GePbSi3C4Sn [No. 1] | AM05+SOC (remark: doubtful: it includes the strain energy of another functional's geometry) | energy of mixing from GeSi4C4Sn and GePb4C4Sn in the I-4 structure 18.43 meV/atom